Computed values

Q: What does r²SCAN give for the (100) surface of tetragonal MnMgP [#129] (9.3 Å film)?
A: The mean density of states in a window of roughly ±0.2 eV centred on EF is 0.282 states/eV per atom, the spin polarisation of the electronic states near the Fermi level is 6.50 % and the highest spin magnetic moment among all atomic sites is 3.668 Bohr magnetons.

Q: What does TM give for the (001) surface of monoclinic Al₂PdPt₈ [#12] (11.9 Å film)?
A: The mean density of states in a window of roughly ±0.2 eV centred on EF is 0.846 states/eV per atom.

Q: What does PBEsol give for the (001) surface of orthorhombic PdNb₆Ta₅ [#71] (6.9 Å film)?
A: The mean density of states in a window of roughly ±0.2 eV centred on EF is 1.427 states/eV per atom.

Q: What does PBEsol give for rhombohedral Al₄PdIr₂La [#166]?
A: The mean density of states in a window of roughly ±0.2 eV centred on EF is 0.401 states/eV per atom, the Hill-averaged shear modulus GH is 65.15 GPa, the Hill-averaged Young's modulus is 165.5 GPa, the elastic tensor component C11 is 256.2 GPa, the elastic tensor component C12 is 94.57 GPa and the elastic tensor component C13 is 66.98 GPa.

Task: estimate the r²SCAN result for a slab cut parallel to the (100) plane of NiPt₃ (about 8 Å thick).
Answer: mean density of states in a window of roughly ±0.2 eV centred on EF 1.179 states/eV per atom, spin polarisation of the electronic states near the Fermi level -43.86 % and highest spin magnetic moment among all atomic sites 1.054 Bohr magnetons

Q: What does HSE12s give for TmPd2Sn [Fm-3m]?
A: The mean density of states in a window of roughly ±0.2 eV centred on EF is 2.300 states/eV per atom, the spin polarisation of the electronic states near the Fermi level is -83.90 % and the highest spin magnetic moment among all atomic sites is 2.043 Bohr magnetons.

Task: estimate the LDA result for the (100) surface of monoclinic Mo₃Ti₄ [#12] (9.5 Å film).
Answer: mean density of states in a window of roughly ±0.2 eV centred on EF 1.314 states/eV per atom

Task: estimate the PBEsol result for the (001) surface of tetragonal Co₄MnGe₆ [#121] (12.8 Å film).
Answer: mean density of states in a window of roughly ±0.2 eV centred on EF 0.485 states/eV per atom, spin polarisation of the electronic states near the Fermi level -9.52 % and highest spin magnetic moment among all atomic sites 4.118 Bohr magnetons